First-principles data

Compound; Symmetry; System; Method; Conduction band minimum below the vacuum level [eV]
AlGaO3(0001) surface; R-3, #148; 4.5 Å slab; WC; 3.2
zincblende Si0.5Ge0.5(110) surface; -; 6.0 Å layer with hydrogen surface passivation; PBE0@PBE; 2.6